Calculated properties

Formula & System & Functional & Remark & Result \\
\hline
V_O near the a-La₂O₃/a-SiO₂ interface & interface 1, depth 6.1 Å into a-La₂O₃, 4 lanthanum neighbors & r2SCAN & one site in one model; a nearby site is lower; a lower state of another sort isn't counted; includes a wider rearrangement of the stack; not converged with the cell's size; a lower structure may be missing; the same calculation in HSE06 missed its lab check & transition level above valence band of amorphous La2O3 (+2/+1) 2.58 eV \\
H_i point defect near the interface of a-La₂O₃ on a-HfO₂ & at a depth of 5.3 Å in amorphous La₂O₃ from interface 2, bonded to 1 La + 1 O for q = +1 and to 3 La for q = -1 & HISS & one site in one model; includes a wider rearrangement of the stack; the same calculation in HSE06 missed its lab check & transition level above valence band of amorphous La2O3 (+1/-1) 3.41 eV \\